hexagonal lanthana, Hf<sub>La</sub>–Zr<sub>La</sub>, charge +1, spin 1/2, about Cs symmetry, nucleus: O with 1 Zr at 2.05 Å and 3 La at 2.44 to 2.80 Å, part of the defect, 2.05 Å from the atom with the most spin by DFT-HSE06 (remark: this charge is never the stable one) → spin-up minus spin-down p occupation in the atom's PAW sphere 0.005 electrons